DFT results

Q: What does PBE0-D3(BJ)/SMD//B3LYP-D4 give for the HF-promoted aqueous-phase hydrolysis of the Ge-Si linkage in the Ge(SiH<sub>3</sub>)(OH)<sub>2</sub>-SiH<sub>3</sub> cluster representing SiGe (1 M etchant, 3 more waters treated explicitly, direct channel with no intermediate adduct, distinct from the lowest-lying path found) (remark: this method missed its lab check; ωB97M-V's barriers for Ge and SiGe are far above those from measured etch rates)?
A: The Gibbs free energy barrier at 25 °C (largest rise from the reactants or any preceding minimum) is 158.9 kJ/mol.

Q: What does rev-vdW-DF2 give for Al(Me-amd) adsorbed on Al-terminated θ-CuAl2(001) precovered with 8.2 N per nm² (1.46 nm² cell, Me-amd: N,N'-dimethylacetamidinate) (remark: this method missed its lab check on clean surfaces; the surface itself rearranges; the search may have missed a lower arrangement of the layer; may include a further rebuilding of the surface)?
A: The formation energy relative to Al(s), CH<sub>4</sub>(g), NH<sub>3</sub>(g) and H<sub>2</sub>(g) is 2.54 eV.

Q: What does HSE06 on r2SCAN+rVV10 geometries give for wurtzite GaN with Zn on 4.17% of the cation sites and Ta on 2.08% of the cation sites (stress-free, one quasi-random Ga45Zn2TaN48 cell, uniform polarization reversal through the layered hexagonal structure) (remark: not checked against measurements)?
A: The ΔE<sub>sw</sub> (switching barrier) is 443.7 meV per formula unit.

Q: What does HSE06 on r2SCAN geometries give for a Zn atom (bonded to 3 O and 1 H; to 3 O without the defect; 1.72 Å from the defect) at interstitial H (charge -1; as H on metal; nearest metals Zn at 1.7 Å, Zn at 1.7 Å, Ga at 3.3 Å, Zn at 3.5 Å and In at 3.7 Å) in amorphous InGaZnO4 of low density (5.53 g/cm³) (remark: such values missed their lab check; a learned potential made the glass; usually not the lowest form at this charge)?
A: The ⁶⁷Zn NQCC (C_Q) is -15.3 MHz.

Q: What does r2SCAN ΔSCF on r2SCAN+rVV10 geometries give for a C atom (bonded to 3 H and Pt; C-Pt 2.05 Å; one of 2 alike) of intact adsorbed Pt(MeCp)Me3 on bare Pnma-NiSi(010) (shortest cell edge along b) (adsorbed at an areal density of 0.89/nm²) (remark: not checked against measurements; the thin slab distorts; the surface is metastable, as it has a lower form; partly dissociated, with a bond stretched by over 18%; at best metastable, as a reacted form is lower)?
A: The C 1s binding energy shift relative to C bonded to 3 H and Pt in gas-phase MeCpPtMe3, with the work function of the adsorbate-free surface added is -0.58 eV, the initial-state part of the C 1s shift (relative to C bonded to 3 H and Pt in gaseous Pt(MeCp)Me3, after adding the adsorbate-free surface's work function) is 1.45 eV and the final-state (screening) part of the C 1s shift (relative to C bonded to 3 H and Pt in gaseous Pt(MeCp)Me3, after adding the adsorbate-free surface's work function) is -2.03 eV.

Q: What does RPBE//rev-vdW-DF2 give for the reaction SiCH3* → CH3* + Si* on Si-terminated MnP-type RhSi(011) (axes b < a < c) (remark: not checked against measurements)?
A: The surface reaction energy ΔE, each adsorbate in its own cell is -0.15 eV.

Q: What does DFT-r2SCAN give for a defect pair of Si-site B and Si-site P in beta-Si<sub>3</sub>N<sub>4</sub> (minimum-energy configuration at every charge state) (remark: not checked against measurements)?
A: The V<sub>rel</sub> (q = +1, E<sub>F</sub> = VBM) is -9.8 Å3 and the relaxation volume (charge state +1, electron reservoir at the CBM) is -7.5 Å3.

Q: What does DFT-PBEsol give for wurtzite-structure Al<sub>0.75</sub>Sc<sub>0.25</sub>N containing 4.17 at.% zinc and 4.17 at.% zirconium relative to total cations (zero stress, single Al<sub>32</sub>Sc<sub>12</sub>Zr<sub>2</sub>Zn<sub>2</sub>N<sub>48</sub> SQS, monodomain state) (remark: not checked against measurements)?
A: The elastic modulus C11 is 296 GPa, the elastic modulus C12 is 145 GPa, the elastic modulus C13 is 130 GPa, the elastic modulus C33 is 205 GPa and the elastic modulus C44 is 91 GPa.

Task: estimate the r2SCAN+rVV10 + transition-state theory with a kT/h prefactor result for an O vacancy near the interface of SiO2 on Si0.75Ge0.25(001) strained to Si (0.9 Å into the Si0.75Ge0.25 from interface 1, total charge 0, reaction: Si-Si + HF → Si-F + H-Si) (remark: one path at one site in one model; not checked against measurements).
Answer: log10(k<sub>rev</sub>/s⁻¹) with zero-point energy correction at 125 °C -17.0 and log10(k<sub>rev</sub>/s⁻¹) with zero-point energy correction at 400 °C -4.5

Q: What does transition-state theory on r2SCAN+rVV10 give for the reaction MoO2Cl2 → MoOCl2* + O* at a full inhibitor layer of methanethiol (bound by MeSH → CH3S* + ½ H2; 7.8 per nm²), less one molecule per cell, on clean Mo(110) surface (surface cell area 1.54 nm², p = 10 Pa) (remark: not checked against measurements; a higher saddle may lie on the way; the inhibitors move aside, over an unknown barrier; the product can fall back, so it assumes a further step that takes 1 s; with estimated vibrations)?
A: The log₁₀ of the net reaction rate per surface site (s⁻¹) at 250 °C, side reactions ignored is 3.1, the log₁₀ of the net reaction rate per surface site (s⁻¹) at 400 °C, side reactions ignored is 2.4 and the log₁₀ of the net reaction rate per surface site (s⁻¹) at 550 °C, side reactions ignored is 1.9.

Q: What does r2SCAN+rVV10 give for a free-standing (111) film of 5 cation layers cut from polar orthorhombic (Pca21) ZrO2 (polar axis c, at -1.5% biaxial strain, with 1 × (OH⁻ added on the positive face and H⁺ added on the negative face) per 44 Å² cell) (remark: not checked against measurements)?
A: The in-plane stress along the 7.07 Å cell edge in the bulk crystal at the same strain (tensile positive) is -5.73 GPa, the normal stress in the film plane at 90° to the 7.07 Å cell edge for bulk material under identical strain (compression negative) is -6.49 GPa, the absolute off-diagonal in-plane stress σ<sub>xy</sub> of the equally strained bulk crystal (x ∥ 7.07 Å lattice vector) is 0.50 GPa, the surface stress along the 7.07 Å cell edge (tensile positive) is 5.22 N/m, the surface stress f<sub>⊥</sub> (perpendicular to the 7.07 Å cell edge, positive for tension) is 2.77 N/m and the absolute shear surface stress along the 7.07 Å lattice vector is 0.13 N/m.

Task: estimate the transition-state theory on rev-vdW-DF2//r2SCAN+rVV10 (no better than guessing on published processes) result for the initial uptake of tricarbonyl(2,3-dimethylbutadiene)ruthenium after the inhibitor trimethoxy(propyl)silane (100 Pa; a full layer wherever it stays) on clean Ru(0001) vs. a-Si<sub>3</sub>N<sub>4</sub>, σ(NH<sub>2</sub>) = 4.3 nm⁻², σ(NH) = 4.3 nm⁻² (precursor gas at 10 Pa) (remark: this method missed its lab check on sticking probabilities; first steps on ideal surfaces, not a film's selectivity; one patch of a glass that a learned potential made; the slab has a lower form; this approach missed its lab check on selectivity; uptake on Ru(0001) may be too high).
Answer: log10[uptake rate on Ru(0001) / uptake rate on Si<sub>3</sub>N<sub>4</sub>] at 150 °C -3.1, log10[uptake rate on Ru(0001) / uptake rate on Si<sub>3</sub>N<sub>4</sub>] at 250 °C -3.0 and log10[uptake rate on Ru(0001) / uptake rate on Si<sub>3</sub>N<sub>4</sub>] at 350 °C -2.9

Q: What does transition-state theory on rev-vdW-DF2//r2SCAN+rVV10 (no better than guessing on published processes) give for the initial uptake of MoCl5 after the inhibitor bis(dimethylamino)dimethylsilane (100 Pa; a full layer wherever it stays) on disordered RuO2 layer on Ru(0001), with 3.8 OH per nm² (a model of ruthenium's native oxide) versus amorphous SiO2 with 4.1 OH per nm² (precursor gas at 10 Pa) (remark: this method missed its lab check on sticking probabilities; first steps on ideal surfaces, not a film's selectivity; one patch of a glass that a learned potential made; the limits are for a further step that takes 1 s or no time; the slab has a lower form; this approach missed its lab check on selectivity; uptake on oxidised Ru is rough)?
A: The lower limit of log10 of the uptake rate on oxidised Ru over that on SiO<sub>2</sub> at 250 °C is 4.4 and the upper limit of lg(R_Ru,ox/R_SiO<sub>2</sub>) at T = 250 °C is 9.2.

Task: estimate the transition-state theory on rev-vdW-DF2//r2SCAN+rVV10 result for the reaction Hf(NMe2)4 → Hf(NMe2)3* + NMe2* (Hf(NMe2)4 = tetrakis(dimethylamido)hafnium) at a full inhibitor layer of HCOOH (bound by HCOOH → CHO2* + ½ H2; 7.6 per nm²), less one molecule per cell, on clean Ru(0001) surface (surface cell area 1.57 nm², p = 10 Pa) (remark: not checked against measurements; the inhibitors move aside, over an unknown barrier; with estimated vibrations).
Answer: decadic logarithm of the rate coefficient in s⁻¹ for reaction out of the adsorbed state at 250 °C -2.6

Q: What does binary-encounter-Bethe (BEB) theory on Hartree-Fock orbitals with an ωB97M-V threshold give for gaseous AlH2F (name: fluorodihydridoaluminium) (remark: not checked against measurements)?
A: The maximum total electron ionization cross section σ<sub>max</sub> is 4.41 Å² and the electron energy E<sub>max</sub> at peak ionization cross section is 75 eV.

Task: estimate the DFT-r2SCAN result for cobalt at the coincidence-lattice interface between the (111) face of Cu and the (0001) face of Ru (most stable solute site, one solute atom every 0.72 nm², 13:12 match of surface cells, rotated 16.1°, Ru strained -2.7% and -2.7% in-plane) (remark: an idealized interface, with no sites tried inside the Ru).
Answer: closest Co-Cu separation at the solute atom 2.47 Å, closest Co-Ru separation at the solute atom 2.62 Å, QTAIM charge of the Co solute 0.19 e, magnetic moment of the Co solute (Hirshfeld) 1.85 μB and Voronoi polyhedral volume of the Co solute atom 12.0 Å3

Task: estimate the r2SCAN+rVV10 result for Pb substitutional at the Sn site of freestanding single-layer 1T-SnS<sub>2</sub> (remark: not checked against measurements).
Answer: formation energy when neutral (from fcc Pb and α-Sn) 1.41 eV

Task: estimate the rev-vdW-DF2 result for the reaction Ta(NH2)F5* → TaF5* + NH2* on N-terminated ε-TaN(10-11) (remark: this method missed its lab check; a bond is so stretched that an adsorbate may be little more than its pieces; the barrier may be far too high, as the path may not begin at the reactant's lowest pose).
Answer: activation energy (E<sub>a</sub>) relative to the adsorbed reactant state 1.01 eV

Task: estimate the r2SCAN on r2SCAN+rVV10 geometries result for one Xe atom in a-SiCN:H with 39 at.% H (modeled as Si<sub>36</sub>N<sub>22</sub>C<sub>28</sub>H<sub>54</sub>) (deepest energy well in a single cell, centered 2.06 Å from the closest atom of the undisturbed matrix, with a closest contact of 2.90 Å between Xe and H) (remark: not checked against measurements; the glass is a bond-switching model).
Answer: solution energy (relative to the free gas, negative if bound) 0.28 eV

Q: What does ωB97M-V/C-PCM//B3LYP-D4 give for the aqueous-phase attack of the OH⁻ ion that cleaves the Si–N bond of Si(OH)<sub>3</sub>-NH<sub>2</sub> (a cluster representing silicon nitride) (1 further explicit water, etchant at 1 mol/L, associative path) (remark: this method missed its lab check; with so few waters the separated reactants lie too high, so the etchant seems too reactive)?
A: The free energy of the product complex with respect to the isolated reactants at 25 °C is -73.4 kJ/mol.

Q: What does optB88-vdW//rev-vdW-DF2 give for CH<sub>3</sub>CH(CH<sub>2</sub>)OH* → CH<sub>3</sub>C(CH<sub>2</sub>)OH* + H* on Co(0001) (remark: the same calculation in rev-vdW-DF2 missed its lab check)?
A: The activation energy (E<sub>a</sub>) relative to the adsorbed reactant state is 0.33 eV.

Task: estimate the DFT-r2SCAN result for an O atom (bonded to 3 In and 1 Zn; 2.57 Å from the defect) at an O vacancy holding one H (charge +1; as H on metal; the missing O was bonded to 3 In and 1 Zn; nearest metals Zn at 1.6 Å, In at 2.1 Å, In at 2.6 Å, Zn at 3.0 Å and In at 3.0 Å) in amorphous oxide with a metal composition of In:Ga:Zn = 5:1:3 (remark: not checked against measurements; a learned potential made the glass; without the cell's charged background, about 0.2 eV higher per unit of positive charge; with the core hole its sign may differ).
Answer: O 1s binding energy shift without final-state effects, relative to the O average in the defect-free film 0.19 eV and O 1s BE shift (initial state only, same atom, defective minus pristine) 0.09 eV

Task: estimate the r2SCAN+rVV10 on rescaled rev-vdW-DF2 geometries result for one B-for-Sc substitution 2.6 Å deep in ScSi(010) with Sc termination (axes c < a < b, B relaxes off the site) (remark: the same calculation in rev-vdW-DF2 missed its lab check on pure metals; metastable, as a structure with a displaced host atom lies over 1 eV lower; reference state: run without spin, though it may be magnetic).
Answer: seg. energy (ref. like site at depth 4.8 Å, negative favors this site) 0.18 eV

Task: estimate the harmonic transition-state theory on rev-vdW-DF2 result for the reaction SiH2Cl* → SiH2* + Cl* on W(110) (remark: this method missed its lab check on barriers).
Answer: log10 k<sub>f</sub>(200 °C) in s⁻¹ 9.6, log10 k<sub>f</sub>(300 °C) in s⁻¹ 10.2, log10 k<sub>f</sub>(400 °C) in s⁻¹ 10.6 and log10 of the reverse reaction rate per site in s⁻¹ at unit coverages and 300 °C 2.8

Task: estimate the PBE0-D3(BJ)/SMD//B3LYP-D4 with no outer waters result for the complexation reaction [RhCl5(H2O)]²⁻ + Cl⁻ = [RhCl6]³⁻ + H2O in water (remark: the same calculation in ωB97M-V/SMD missed its lab check; the method's mean absolute error on like measurements is 8.8 log units).
Answer: lg K for complex formation at 25 °C -1.9

Task: estimate the RPBE//r2SCAN+rVV10 result for the ligand transfer F* + Zn(CH3)2 → CH3* + ZnF(CH3), which hands CH3 to a top Zn atom (originally bonded to 4 F and 1 O) on fluorinated (10-10)-oriented wurtzite ZnO, fluorine areal density 11.9×10¹⁴ cm⁻² (1.34 nm² surface cell) (remark: not checked against measurements; the surface is metastable, as it has a lower form).
Answer: ΔE<sub>ads</sub> before reaction (negative if bound) 0.50 eV and net reaction energy including product desorption, relative to the separated reactants, for the lowest-energy surface form found 0.13 eV

Q: What does LAK on r2SCAN geometries give for an O vacancy (charge +1; the missing O was bonded to 2 In and 1 Ga; nearest metals Ga at 1.7 Å, In at 2.0 Å, In at 2.3 Å, Ga at 3.4 Å and Ga at 3.4 Å) in amorphous In-Ga mixed oxide with a molar In-to-Ga ratio of 1:2 (remark: not checked against measurements; a learned potential made the glass; this form is never the stable one in HSE06)?
A: The overall ESR hyperfine broadening from In, Ga and H nuclei (standard deviation σ) is 132.3 mT, the standard deviation of the full EPR spectrum due to In, Ga and H hyperfine splittings excluding the largest-contributing nucleus is 54.9 mT and the participation ratio (PR) of the spin density as a fraction of a roughly 180-atom cell is 0.050.

Task: estimate the ωB97M-V//PBE0-D3(BJ) result for the gas-phase reaction Ta(CH3)3Cl2 → Ta(CH3)2Cl2 + CH3 (remark: not checked against measurements).
Answer: Δ<sub>r</sub>H(298 K) 244.5 kJ/mol

Task: estimate the DFT-r2SCAN result for Au on Si's site in GeSi3 (P-4m2) (an ordered alloy, on the 2g site with 2 Si + 2 Ge neighbours at a mean 2.38 Å) (remark: may be far off, from a poor partition).
Answer: Bader charge of the Au atom in charge state +1 -0.89 e, Bader charge of the Au atom in charge state 0 -0.99 e and Bader charge of the Au atom in charge state -1 -1.03 e

Task: estimate the LAK + Landauer transport result for a CsCl-type NiAl bicrystal with Ta-for-Ni substitution at its Σ5 (310)[001] symmetric tilt boundary (areal solute density 3.86 atoms/nm²) (remark: the same calculation in r2SCAN missed its lab check on pure metals' clean boundaries; may not be converged).
Answer: RA_doped − RA_clean 0.507 fΩ m², areal resistance 1.10 fΩ m², average probability of electron reflection 52.4 % and Landauer conductance per unit cross-sectional area 0.4752 ×10¹⁵ S/m²

Task: estimate the ωB97M(2)//PBE0-D3(BJ) result for the gas-phase reaction HfCl2(NMe2)2 → HfCl(NMe2)2 + Cl (remark: not checked against measurements).
Answer: bond dissociation enthalpy (BDE) at 298 K 529.5 kJ/mol

Q: What does DLPNO-CCSD(T)/CBS//B3LYP-D4 plus ωB97M-V/SMD solvation with no outer waters give for the reaction of [Pb(H<sub>2</sub>O)<sub>6</sub>]²⁺ with H<sub>3</sub>SiO<sub>4</sub>⁻ in water to give [Pb(H<sub>3</sub>SiO<sub>4</sub>)(H<sub>2</sub>O)<sub>3</sub>]⁺ and 3 H<sub>2</sub>O (ligand, in any protonation state: silicate) (remark: the same calculation in ωB97M-V/SMD missed its lab check; the method's mean absolute error on like measurements is 9.5 log units)?
A: The lg K for complex formation at 25 °C is 13.7.